hcp-Ru STGB (10-12)[1-210] with C solute, solute concentration at the boundary of 1 atom/0.69 nm²; PBEsol (remark: only its sign in r2SCAN was checked against measurements); Rice-Wang change in cleavage work per impurity atom (negative when embrittling), impurity left in place on cleavage: -0.29 eV